- trigonal Ti2TaMoCo8 (space group P3m1, No. 156): EAM (force field) elastic constant C44 46.95 GPa
- GeSi3O8 (space group P2/m): DFT-PBE calculated band gap 3.52 eV
- rhombohedral CdCl2 (cadmium(II) chloride) (space group R-3m, No. 166): optB88-vdW elastic constant C33 26.79 GPa, elastic constant C44 7.75 GPa, Poisson's ratio (Hill average) 0.305
- hexagonal ordered InGa0.5Al0.5O3 (space group P-6m2, No. 187): DFT-r2SCAN mean electron mass 0.25 electron masses
- tetragonal Zr2CN (space group P4/mmm, No. 123), +2.4% shear strain between [110] and [001]: WC calculated band gap 0.00 eV
- monoclinic Fe2CoNi (space group P2/m, No. 10): DFT-PBEsol net moment 1.94 μB per atom
- tetragonal Ba2HfPbO6 (space group P4/mmm, No. 123), +2% biaxial strain in the (001) plane: DFT-PBE strain normal to the (001) plane -1.046 %
- monoclinic PtPdSi2 (space group P2_1/m, No. 11): r²SCAN+rVV10 density of states within about 0.2 eV of the Fermi level 0.221 states/eV per atom
- orthorhombic Se (selenium) (space group Pmma, No. 51), -0.75% biaxial strain in the (010) plane: DFT-PBEsol longest distance from Se to its first shell of neighbours 2.959 Å, strain normal to the (010) plane 0.241 %
- hexagonal LaAl3C3 (space group P6_3/mmc, No. 194), +1.2% biaxial strain in the (0001) plane: DFT-PBEsol lattice constant a 3.515 Å, lattice constant c 17.74 Å, density 4.479 g/cm³, mean distance to the nearest neighbour 2.140 Å, shortest distance from C to its first shell of neighbours 1.994 Å, longest distance from C to its first shell of neighbours 2.138 Å
- cubic Sb4Si3O12 (space group I-43d, No. 220): DFT (LDA) energy of formation -2.17 eV per atom
- monoclinic Zr6CN5 (space group C2/m, No. 12): DFT-PBE volume 12.3 Å³ per atom